Simulation summary

Formula  Symmetry  System  Theory  Remark  Result  observed
MgNi2O4  I41/a  In substituting for Mg, 1 in 4  DFT (PBE)  -  total magnetization of the cell 8.955 Bohr magnetons; largest local magnetic moment (spin contribution) 0.904 Bohr magnetons  -
GeSiO₄  Cmmm  under +1.6% of biaxial strain in the (001) plane ({001} on the underlying tetragonal axes)  DFT (PBE)  -  cell parameter a 6.224 angstrom; lattice constant b 6.301 angstrom; c lattice constant 2.777 angstrom  -
MgTe  P6₃mc  -  r2SCAN meta-GGA  -  computed minimum direct band gap 3.020 eV  MgTe (zincblende, F-43m): band gap = 3.4 eV (direct, low temperature)
Mn₂Na₂AsSb  P4mm  -  DFT (PBEsol)  not the ground state  electronic density of states near the Fermi level (within about 0.4 eV) 0.636 states/eV per atom; DOS spin polarization near EF -13.56 %; largest local magnetic moment (spin contribution) 2.145 Bohr magnetons  -